DFT results

We ran r2SCAN+rVV10 on Ge(111), with one Cl on each top Ge atom, after adsorbing 4.8 Cl per nm² (1.25 nm² cell) (remark: a rebuilt layer, which a real surface needn't reach; from a provisional projection) and found that its average Cl–Ge ICOHP of added Cl bonded to 1 Ge is -6.59 eV and its avg. Cl-Ge bond order from ICOBI, added Cl on 1 Ge is 0.92.